r2SCAN with HSE06 band edges gives As on the Cd site (AsCd) in chalcopyrite As2CdSi a luminescence band width at 300 K for capture of a hole by the defect with charge 0 of 0.34 eV.
r²SCAN predicts that the (1 0 0) surface of tetragonal CuPd3Sc4 [P4/mmm] (terminated by a half layer of Sc over Pd3Cu) has a vacuum work function of 3.23 eV.
r²SCAN predicts that the (100) surface of L12 TaRh3 [Pm-3m] (ending in half a plane of Rh over TaRh) has a surface relaxation Δz of the outer Rh atoms (relative to the slab center, outward positive) of -0.24 Å.
r2SCAN with HSE06 band edges gives F on O's site in α-SrSiO3 [C2/c] (site 8f at 0.22 0.41 0.38, in the growth that favours it most) a formation energy (charge +1, Fermi level at VBM) of -3.08 eV, a formation energy (charge 0, Fermi level at VBM) of 2.31 eV and a formation energy (charge -1, Fermi level at VBM) of 6.85 eV.
r2SCAN+rVV10 with HSE06 band edges gives a substitutional Dy impurity at the Ca site (DyCa) in tetragonal Bi3Ca5F [I4/mcm] (site 4c at 0 0 0) (remark: 4f levels left out) a (+1/0) thermodynamic transition level above the valence band edge of 0.42 eV and a (+1/0) thermodynamic transition level below the conduction band edge of 0.01 eV.
r²SCAN gives the (0001) surface of hexagonal ordered SnTa0.5Nb0.5S2 [P-6m2] (terminated by Sn over S) a vacuum work function of 3.23 eV.
r²SCAN gives the (1 0 0) surface of monoclinic Mg2O8Te3 [C2/c] (terminated by a half layer of O over a half layer of Te, a half layer of O and O, from the bulk band edges) an ionization potential (IP) of 6.11 eV.
r2SCAN+rVV10 with HSE06 band edges predicts that a substitutional Ho impurity at the Sb site (HoSb) in monoclinic GeS7Sb4 [P2_1/m] (site 2e at 0.85 0.25 0.45) (remark: further charges may be stable; 4f levels left out) has a (+2/0) thermodynamic transition level above the valence band edge of 0.06 eV, a (+2/0) thermodynamic transition level below the conduction band edge of 1.57 eV, a (0/-2) thermodynamic transition level above the valence band edge of 1.48 eV and a (0/-2) thermodynamic transition level below the conduction band edge of 0.15 eV.